MgO, substitutional Nb impurity at the Mg site, global-minimum configuration found for each charge state
functional: r²SCAN
remark: not checked against measurements
transition level above valence band (+3/+2): 2.00 eV
pressure coefficient of the transition level's height above the valence band (+3/+2): -23 meV/GPa
pressure coefficient of the transition level's depth below the conduction band (+3/+2): 84 meV/GPa

an adatom of Sn on free-standing monolayer SnO
functional: HSE
remark: the defect holds the carrier little better than the perfect sheet does; such values missed their lab check
transition level above valence band (+2/+1): 0.20 eV
transition level below conduction band (+2/+1): 3.79 eV
transition level relative to the vacuum level (+2/+1): -5.90 eV